Computed values

amorphous ternary oxide containing indium and zinc in a mole ratio of 2 to 1, In atom (bonded to 6 O at 2.08 to 2.34 Å), no defects, quench #5 | LAK on r2SCAN geometries (remark: such values missed their lab check, which had only other elements; a learned potential made the glass) | QCC C_Q for In-115: 255 MHz
amorphous In-Ga oxide (In:Ga = 2:1), In atom (bonded to 6 O; 3.17 Å from the defect) at interstitial H (charge -1; as H on metal; nearest metals In at 1.8 Å, Ga at 2.5 Å, Ga at 2.8 Å, Ga at 2.9 Å and Ga at 3.0 Å) | r2SCAN meta-GGA (remark: such values missed their lab check, which had only other elements; a learned potential made the glass; usually not the lowest form at this charge; includes a lasting rearrangement of the glass) | QCC C_Q for In-115: 158 MHz | quadrupolar asymmetry parameter ηQ: 0.70
amorphous In-Ga-Zn oxide (In:Ga:Zn = 5:1:3), In atom (neighbours O at 2.12, 2.14, 2.18, 2.19, 2.44 and 2.59 Å; nearest metal Zn at 3.31 Å; 2.68 Å from the defect) at interstitial H (charge +1; as a hydroxyl; nearest metals In at 2.6 Å, In at 2.6 Å, In at 2.7 Å, In at 2.7 Å and In at 2.8 Å) | LAK on r2SCAN geometries (remark: such values missed their lab check, which had only other elements; a learned potential made the glass) | QCC C_Q for In-115: -188 MHz | quadrupolar asymmetry parameter ηQ: 0.43
amorphous mixed oxide of indium, gallium and zinc in the atomic proportions 1:4:1, In atom (with a share of the trapped electrons; neighbours O at 2.16, 2.17, 2.24 and 2.31 Å; nearest metal Ga at 2.94 Å; 1.8 Å from the defect) at an O vacancy holding one H (charge -1; as H on metal; the missing O was bonded to 1 In and 2 Ga; nearest metals In at 1.8 Å, Ga at 1.8 Å, Ga at 2.4 Å, Ga at 3.2 Å and Ga at 3.3 Å) | HSE06 on r2SCAN geometries (remark: such values missed their lab check, which had only other elements; a learned potential made the glass; metals trap two of the electrons, and in HSE06 such forms are almost never as stable as charge +1; the sign means little, as η is near 1) | QCC C_Q for In-115: -97 MHz | quadrupolar asymmetry parameter ηQ: 0.98